Simulation summary

MnFe₅GeGa (#38), uniaxial ε_[010] = +1.5%, ε_⊥ = 0 | GGA-PBEsol | mean distance to the closest neighbouring atom: 2.466 Å | shortest bond length from Fe to its first coordination sphere: 2.435 Å | longest Fe bond length in the first coordination shell: 2.680 Å
AgLiSO₄ (#82) | r²SCAN (remark: doubtful) | hole effective mass (harmonic mean over directions): 8.568 m_e